Calculated properties

[rev-vdW-DF2] CH3C(C)C(C)CHCHCC adsorbed on Ru(0001) (remark: this method missed its lab check): formation energy (against CH4(g) and H2(g)) = 8.70 eV
[r²SCAN+rVV10] Mg and Hf co-doped wurtzite GaN (8.33% and 8.33% of cation sites, respectively), (0001) film, in-plane biaxial strain 0%, a single quasi-random Ga₄₀Mg₄Hf₄N₄₈ configuration: mean Born effective charge of Ga (perpendicular to c) = 2.66 e, mean Born effective charge of Ga (along c) = 2.79 e, mean Born effective charge of Mg (perpendicular to c) = 1.87 e, mean Born effective charge of Mg (along c) = 2.08 e, mean Born effective charge of Hf (perpendicular to c) = 3.50 e, mean Born effective charge of Hf (along c) = 4.02 e